First-principles data

## Ba2NiRhSn4 (Amm2)
r2SCAN results
electronic DOS at the Fermi energy: 0.46 per eV per atom

## AgHg₂I (silver mercury iodide) (R3m)
r2SCAN+rVV10 results
volume per atom: 34.1 Å^3/atom

## Y₅RuPd₂ intermetallic (Pbam)
r2SCAN results
imaginary part of the dielectric constant due to interband transitions at 0.5 eV: 73
imaginary part of the dielectric constant due to interband transitions at 0.75 eV: 45
imaginary part of the dielectric constant due to interband transitions at 1 eV: 34
imaginary part of the dielectric constant due to interband transitions at 1.25 eV: 28
imaginary part of the dielectric constant due to interband transitions at 1.5 eV: 22
imaginary part of the dielectric constant due to interband transitions at 2 eV: 14

## Ag2Au9Sb (P4/mmm)
r2SCAN results
reflectivity (450 nm): 55 %
reflectivity (550 nm): 65 %
reflectivity (633 nm): 75 %
reflectivity (650 nm): 77 %

## MnPd₄Te (manganese palladium telluride) (C2/m)
r2SCAN results
electronic DOS at the Fermi energy: 0.37 per eV per atom

## Ti₃CO (C2/c)
r2SCAN results
absorption cross section per particle volume (C_abs/V) for a small sphere immersed in water, 400 to 700 nm: 19 μm²/μm³
absorption cross section per particle volume (C_abs/V) for a small sphere immersed in water, 700 to 1350 nm: 5.1 μm²/μm³

## Fr₂TlInCl₆ (francium thallium indium chloride) (Fm3̄m)
r2SCAN+rVV10 results
enthalpy of formation: -1.81 eV/atom

## Li₂ScGaCl₆ (lithium scandium gallium chloride) (R3)
r2SCAN shifted to the HSE06 gap results
long-wavelength limit of the optical refractive index n∞: 1.87
optical permittivity ε_opt: 3.50
refractive index at a wavelength of 589 nm: 1.93
long-wavelength refractive-index anisotropy: 0.008
optical anisotropy Δn (589 nm): 0.005
Abbe number Vd: 20